{"compound": "Fe10Cu9LiO20", "space_group": "P2/m", "method": "r²SCAN+U", "remark": "the magnetic order is undecided", "magnetic moment [Bohr magnetons per atom]": 0.00}
{"compound": "Li3BO3", "space_group": "P21/c", "method": "r²SCAN", "magnetic moment [Bohr magnetons per atom]": 0.00}
{"compound": "BeNaP", "space_group": "P4/nmm", "method": "LAK", "magnetic moment [Bohr magnetons per atom]": 0.00}
{"compound": "CrTiF5", "space_group": "C2/c", "method": "r²SCAN+U", "magnetic moment [Bohr magnetons per atom]": 0.00, "measured": "saturation moment per atom 0.254 μB"}
{"compound": "As2Te6Cl4", "space_group": "C2", "method": "r²SCAN+D4", "magnetic moment [Bohr magnetons per atom]": 0.00}
{"compound": "Li3MoCl6", "space_group": "Cm", "method": "r²SCAN+D4", "magnetic moment [Bohr magnetons per atom]": 0.00}
{"compound": "AgTlTe", "space_group": "P4/nmm", "method": "r²SCAN+rVV10", "magnetic moment [Bohr magnetons per atom]": 0.00}
{"compound": "TaCs3Te5", "space_group": "Cmc21", "method": "r²SCAN", "magnetic moment [Bohr magnetons per atom]": 0.03}
{"compound": "LiNaSe", "space_group": "Pnma", "method": "r²SCANh", "magnetic moment [Bohr magnetons per atom]": 0.00}
{"compound": "SrMgPH", "space_group": "P4/nmm", "method": "r²SCAN", "magnetic moment [Bohr magnetons per atom]": 0.00}
{"compound": "Fe2Ba2O5", "space_group": "C2/c", "method": "r²SCAN", "magnetic moment [Bohr magnetons per atom]": 0.00}
{"compound": "PbGeO3", "space_group": "P-31c", "method": "r²SCAN+rVV10", "magnetic moment [Bohr magnetons per atom]": 0.00}
{"compound": "ThGeI6", "space_group": "P-31c", "method": "r²SCAN+rVV10", "magnetic moment [Bohr magnetons per atom]": 0.00}
{"compound": "half-Heusler RuNbSb", "method": "r²SCAN+rVV10", "magnetic moment [Bohr magnetons per atom]": 0.00}
{"compound": "CoRe4B", "space_group": "I422", "method": "r²SCAN", "magnetic moment [Bohr magnetons per atom]": 0.00}
{"compound": "CuAgCs2Cl5", "space_group": "P4/mmm", "method": "r²SCAN+rVV10", "magnetic moment [Bohr magnetons per atom]": 0.00}
{"compound": "TcTl2Cl6", "space_group": "Fm-3m", "method": "r²SCAN+rVV10", "magnetic moment [Bohr magnetons per atom]": 0.00}
{"compound": "ErIrGe3", "space_group": "I4mm", "method": "PBE", "remark": "4f moments left out", "magnetic moment [Bohr magnetons per atom]": 0.00}
{"compound": "MgSrGeSe4", "space_group": "Ama2", "method": "PBE", "magnetic moment [Bohr magnetons per atom]": 0.00}
{"compound": "Bi2YO4I", "space_group": "P4/mmm", "method": "r²SCAN+rVV10", "magnetic moment [Bohr magnetons per atom]": 0.00}
{"compound": "MnNiF4", "space_group": "P21/c", "method": "r²SCAN+U", "magnetic moment [Bohr magnetons per atom]": 0.00}
{"compound": "Ga2TeS2", "space_group": "I41md", "method": "HSEsol", "magnetic moment [Bohr magnetons per atom]": 0.00}
{"compound": "LuLiO2", "space_group": "C2/c", "method": "HSE06", "magnetic moment [Bohr magnetons per atom]": 0.00}
{"compound": "RhCoO4", "space_group": "P2/m", "method": "r²SCAN", "magnetic moment [Bohr magnetons per atom]": 0.30}